Calculated properties

compound	symmetry	case	theory	remark	result
bare Pt(111) surface	-	ordered monolayer of the phosphonic acid C4H11O3P (R-PO(OH)2 → RPO3H* + ½ H2, R = butyl), 4.28 molecules per nm², 2 per cell	BEEF-vdW on rev-vdW-DF2 geometries	this kind of calculation missed its lab check; such changes were mostly too negative	coating-induced work function change -1.90 eV
bare Rh(111)	-	band of the bend of CH bonded to two C and Rh (the 2nd highest in wavenumber of 6 such; one mode per cell) at the reacting site after the step RuCp2 → Ru(C5H5)* + C5H5*, 1.0 nm² cell	DFT-PBEsol	such values missed their lab check in r2SCAN+rVV10; the product may have lower forms	harmonic frequency 1195 cm^-1
the gas-phase ligand exchange WHF5 + BH3 → WH2F4 + BH2F	-	-	transition-state theory with Eckart tunneling on ωB97M-V//ωB97X-D3(BJ) (ωB97X-V for some structures)	not checked against measurements; overstated, as the saddle lies below the reactants	log10(k_∞/k_coll) at 100 °C 0.0; log10(k_∞/k_coll) at 200 °C -0.1; log10(k_∞/k_coll) at 300 °C -0.4; log10(k_∞/k_coll) at 400 °C -0.9
interstitial Ag in Si-rich a-SiN:H (13 at.% H)	-	Fermi level at mid-gap	DFT (r2SCAN)	not checked against measurements; the glass is a bond-switching model; no lower charge was tried	stable charge state q -1 e
cubic diamond (carbon)	-	Be-N pair (BeC–NC), charge 0, spin 1/2, about Cs symmetry, nucleus: C with 4 C at 1.53 to 1.55 Å, 4.01 Å from the atom with the most spin, mean of 2 alike	PBEsol on HSE06 geometries	-	¹³C Fermi contact term a 5.84 MHz; anisotropic ¹³C HFC A_aniso (A∥ = A_iso + 2A_aniso) 3.37 MHz; net unpaired spin inside the atomic Voronoi polyhedron 0.023 electrons
β-Si3N4(0001) with 6.0 OH/nm² and 6.0 NH/nm²	-	band of the antisymmetric deformation of CH3 bonded to Si (6 modes per cell) at the reacting site after the step O-H* + SiMe3(NMe2) → O-SiMe3* + HNMe2, 1.5 nm² cell	rev-vdW-DF2	such values missed their lab check in r2SCAN+rVV10; the product may have lower forms	harmonic freq. (intensity-weighted avg.) 1416 cm^-1
a shorted capacitor of wurtzite Al0.67Sc0.33N (0001) on Pt(111) and under Ti(0001)	-	8 cation planes thick, ordered alloy with zigzag chains of the rarer cation, fcc Pt and hcp Ti strained to fit the film, single domain, polarized away from the top interface, planes counted from the interface that the polarization points away from	r²SCAN+rVV10	not checked against measurements; an electrode reconstructed; an interface reacted	g(E_F) for cation layer 7 0.010 per eV per cation; g(E_F) for cation layer 8 0.020 per eV per cation
amorphous In-Zn-O with In:Zn = 1:5	-	O atom (bonded to 3 Zn; 3.67 Å from the defect) at interstitial H (charge +1; as a hydroxyl; nearest metals In at 2.5 Å, Zn at 2.5 Å, Zn at 2.6 Å, Zn at 2.8 Å and Zn at 2.8 Å)	HSE06 on r²SCAN geometries	such values missed their lab check; a learned potential made the glass; includes a lasting rearrangement of the glass	electric quadrupole coupling constant C_Q of the O-17 nucleus 4.63 MHz
lone Pd ad-atom directly on RuAl(110), with no layer in between	-	-	RPBE	the same calculation in r2SCAN+rVV10 missed its lab check on metal adatoms	ΔE_ads from the free atom (negative = exothermic) -3.261 eV
lone Ti ad-atom directly on InAs(110), with no layer in between	-	-	r²SCAN+rVV10	functionals disagree on its spin	shortest adatom–As bond length at the saddle point of the hop with the lowest activation energy 2.43 angstrom; elevation above the unadsorbed surface's outermost atom at the activated state of the easiest hop 1.85 angstrom; Bader charge at the saddle point for the most favorable hop 0.81 e; absolute value of the Hirshfeld-projected spin moment on the adatom, easiest-hop TS 2.21 μB
amorphous In-Zn-O with In:Zn = 1:3	-	O atom (bonded to 2 In and 2 Zn at 1.95 to 2.12 Å), defect-free, quenched sample 5	r²SCAN with semicore states	such values missed their lab check; a learned potential made the glass	electric quadrupole coupling constant C_Q of the O-17 nucleus -2.45 MHz
Ru at the coincidence interface of Ir(111) with TiN(001)	-	one solute atom per 1.02 nm², matched at 16:11 surface cells, rotated by 4.3°, TiN strained by 3.6% and 0.3%	DFT (r2SCAN)	not checked against measurements; an idealized interface, with no sites tried inside the TiN	E_seg^FS, solute from a bulk substitutional site in Ir to the TiN fracture surface (negative = binding) 3.13 eV
YAG (YAG)	-	Bi substitutional on Y (BiY)	DFT (r2SCAN)	-	number of singly occupied orbitals in the +2 charge state 0.0; number of singly occupied orbitals in the +1 charge state 1; number of singly occupied orbitals in the 0 charge state 0.0; μ_Bi in the PAW sphere at defect charge state q = +1 0.15 μB
substitutional La on the Si site near the Si(001) surface covered with Si4O5N2	-	1.5 Å into the amorphous Si4O5N2 from interface 2, at a site bonded to 1 N + 3 O, Fermi level at the VBM of Si, against double hcp La and Si	DFT (r2SCAN)	one site in one model; not checked against measurements	formation energy of the +1 charge state 0.82 eV; formation energy of the 0 charge state 0.41 eV; formation energy of the -1 charge state 0.66 eV
platinum dialuminide	Fm-3m, cubic	fluorite-type structure, in tension along [221], other stresses relaxed	DFT (r2SCAN)	-	tensile Cauchy stress σ at a strain of 1% 1.33 GPa; tensile Cauchy stress σ at a strain of 2.5% 3.22 GPa; tensile Cauchy stress σ at a strain of 5% 6.57 GPa; tensile Cauchy stress σ at a strain of 7.5% 9.44 GPa; tensile Cauchy stress σ at a strain of 10% 11.4 GPa
polar orthorhombic (Pca21) HfO2 with Mg on 6.25% of the cation sites and Ta on 12.5% of the cation sites	-	stress-free, one quasi-random Hf26Ta4Mg2O64 cell, uniform polarization reversal with the polar and spacer layers swapping roles	r²SCAN+rVV10	-	mean displacement of the anion sublattice relative to the cation sublattice 0.552 angstrom; mean effective charge of an anion over its switching displacement -1.97 e
bare wurtzite ZnO(10-10)	-	reaction H2 → H* + H* (dissociative adsorption), 1.34 nm² cell	rev-vdW-DF2//r²SCAN+rVV10	r2SCAN+rVV10 missed its lab check on barriers; a product with both H on O may be much lower	reverse activation energy 0.37 eV
hexagonal lanthanum oxide	P-3m1, trigonal	Sb substitutional on La (SbLa), net spin 1 μB at charge +1 and 0 μB at charge 0	DD-r²SCAN	one charge is never the lowest (negative U); the host also self-traps holes; from an extrapolated curve; such barriers missed their lab check, and real ones can be far lower	E_b,p (classical, CC diagram, q = 0 before capture) 0.41 eV
nickel	Fm-3m, cubic	freestanding [100]-oriented nanowire, 0.48 nm in diameter,, 6 atoms per repeat	r²SCAN on rescaled PBEsol geometries	not checked against measurements	energy per atom relative to the bulk crystal at 0 K 1.522 eV per atom; energy relative to bulk, normalised to the nominal surface area (T = 0 K) 2.79 J/m²
O vacancy with 2 N in place of 2 O beside it near the interface of Al2O3 on GaN(0001)	-	0.8 Å into the amorphous Al2O3 from interface 1, the Ga face, (0001), of GaN against Al2O3	hybrid DFT (HSE06)	one site in one model; this method missed its lab check	isotropic 14N hyperfine splitting constant of the atom bearing the most spin density, in the +1 charge state 27.0 MHz
clean Ru(0001) surface	-	C atom (bonded to H, 2 C and Zr, and to Ru of the surface) of intact adsorbed ZrCp(NMe2)3, coverage 0.99 per nm²	RPBE ΔSCF on r²SCAN+rVV10 geometries	not checked against measurements; partly dissociated, with a bond stretched by over 18%	core-level C 1s binding-energy shift (relative to C bonded to H, 2 C and Zr in gaseous ZrCp(NMe2)3, after adding the adsorbate-free surface's work function) -0.35 eV
4H-silicon carbide	P63mc, hexagonal	B-P pair (BC–PC), 4H polytype, charge +1, spin 1/2, on the quasi-cubic site of C and the quasi-cubic site of C, about C1 symmetry, nucleus: C with 4 Si at 1.88 to 1.90 Å, 3.07 Å from the atom with the most spin	hybrid DFT (HSE06)	-	¹³C hyperfine tensor eigenvalue with the smallest absolute value 10.4 MHz; A(¹³C) principal value (second largest in magnitude) 10.5 MHz; A(¹³C) principal value (largest in magnitude) 34.7 MHz; core contribution to A_iso(¹³C) -8.73 MHz
H adatom on Si-terminated tetragonal WSi2(112) at an initial I coverage of 6.4 nm⁻²	-	1.24 nm² cell	rev-vdW-DF2	this method missed its lab check on clean surfaces; the surface itself rearranges	formation energy relative to H2(g) -0.24 eV; change in E_ads with respect to the pristine surface (positive = less strongly bound) 0.33 eV
bare Nb(110)	-	etch step CHF3(g) → CHF (on 4 Nb) + 2 F (each on 3 Nb) (CHF3 breaking its C-F bond), 1.23 nm² cell	r²SCAN+rVV10	-	QTAIM charge of the reacting C atom in the transition state 1.62 e; QTAIM charge of the reacting F atom in the transition state -0.72 e